First-principles data

monoclinic Nb6C5O [C2/m]
functional: r2SCAN
resistivity times mean free path along worst axis: 16.0 ×10⁻¹⁶ Ω m²

Ca3Cu2Zn3 [Cmcm]
functional: r2SCAN
colour CIELAB (L*): 87
colour CIELAB (a*): -2
colour CIELAB (b*): 4
colour CIELAB (C*): 5

monoclinic KNH2SeO3 [P21/c]
functional: HSE06
calculated least direct gap: 5.97 eV
calculated band gap with spin-orbit coupling: 5.92 eV

hexagonal Ba2Ag2SbP [P-6m2]
functional: HSE06
calculated band gap: 0.5 eV

Ta3Nb2Ru [Imma]
functional: r2SCAN
mean Bader charge (Ta): 0.37 e
mean Bader charge (Nb): 0.14 e
mean Bader charge (Ru): -1.40 e

Rb2CuV2O4(PO4)2 [P21/c]
functional: r²SCAN+U
other spins edge below the valence band top: 0.03 eV
other spins edge above the conduction band bottom: 0.85 eV

SnSO4 [P-1], 119Sn Mössbauer spectrum
functional: r²SCAN+rVV10
isomer shift against CaSnO3 or SnO2 (Sn): 3.90 mm/s
quadrupole splitting (Sn): 1.52 mm/s
field gradient Vzz (Sn): -18.4 ×10²¹ V/m²
field gradient's asymmetry (Sn): 0.06

orthorhombic PuRhH4 [Cmcm]
functional: r2SCAN
site moments (Pu): 4.53 μB
site moments (Rh): 0.12 μB